{"formula": "LiGaO2", "sg": "I-42d", "xc": "DFT-r2SCAN", "formation enthalpy [eV atom⁻¹]": -2.20}
{"formula": "Zr6CoTl2", "sg": "P-62m", "xc": "DFT-r2SCAN", "V/N [Å³/atom]": 21.7}
{"formula": "MnO2", "sg": "P63/m", "measured": "MnO2 (phase not stated): density = 5.03 g/cm³ (given as specific gravity)", "xc": "r2SCAN+U", "theoretical density [g cm⁻³]": 4.69, "decomposition energy ΔEd (compound minus competing phases) [meV/atom]": 31}
{"formula": "ScNiZn", "sg": "Pnma", "xc": "DFT-PBE", "total magnetic moment per atom [μ_B/atom]": 0.00}